ordered Sc0.75In0.25N in P4/mmm, neutral V(N) (next to 6 Sc), relative to the pure elements, supercell of 32 atoms by DFT (PBEsol) => defect formation enthalpy ΔHf 3.88 eV
nevskite (BiSe) in P-3m1, neutral Bi vacancy (site 3 of 3), 36-atom cell, Se-rich by PBEsol+D3(BJ) (remark: doubtful: it includes the strain energy of another functional's geometry) => defect formation enthalpy ΔHf 2.18 eV
Pb4SnS5 in Immm, neutral V(S) (site 3 of 3), relative to the pure elements, supercell of 30 atoms by PET-OMat-S (machine-learned potential) => defect formation enthalpy ΔHf 2.12 eV
SiC (silicon carbide) in C2/m, neutral V(Si) (4-fold site), 48-atom simulation cell, Si-rich chemical potentials by MACE-MPA-0 (machine-learned potential) => defect formation enthalpy ΔHf 1.32 eV
In5P4Sb in Cm, neutral Sb-on-In antisite (site 5 of 5), 30-atom cell, from the pure elements by PET-OMat-S (machine-learned potential) => defect formation enthalpy ΔHf 1.62 eV
ordered Mg0.4Cd0.6Te in Cm, neutral V(Te) (site 3 of 5), relative to the pure elements, supercell of 30 atoms by PBE+D3(BJ) (remark: doubtful: it includes the strain energy of another functional's geometry) => defect formation enthalpy ΔHf 3.67 eV
In4GaP2As3 in Cm, neutral H(i), relative to the pure elements, supercell of 30 atoms by WC (remark: doubtful: it includes the strain energy of another functional's geometry) => defect formation enthalpy ΔHf 0.98 eV
SnGeSiN4 in Cc, neutral V(N) (site 2 of 4), relative to the pure elements, supercell of 28 atoms by SevenNet-l3i5+D3(BJ) (machine-learned potential) => defect formation enthalpy ΔHf 1.70 eV
InAlNSb in P3m1, neutral Sb(Al), relative to the pure elements, supercell of 36 atoms by PET-OMAD-S (machine-learned potential) => defect formation enthalpy ΔHf 1.82 eV
CoAl2O4 in Fd-3m, neutral Al-on-Co antisite, 56-atom cell, from the pure elements by DFT (PBEsol) => defect formation enthalpy ΔHf -4.09 eV
Ge5SnN8 in Pm, neutral N vacancy (site 4 of 8), 28-atom cell, from the pure elements by PET-OMat-S+D3(BJ) (machine-learned potential) => defect formation enthalpy ΔHf 2.49 eV
RuPdZnPb in P4mm, neutral Pb(Ru), relative to the pure elements, supercell of 32 atoms by PET-OMat-S (machine-learned potential) => defect formation enthalpy ΔHf 1.09 eV